Calculated properties

We ran PBE on Mg₃ZnO₄ (C2/m) (ordered, space group C2/m, 46% unlike pairs) and found that its ΔE relative to the C2/m ordered structure (42% unlike pairs) is -0.216 meV per atom.
We ran PBEsol on Lu₃InN₄ (Cmmm) and found that its ΔE relative to the C2/m ordered structure (42% unlike pairs) is 1.012 meV per atom.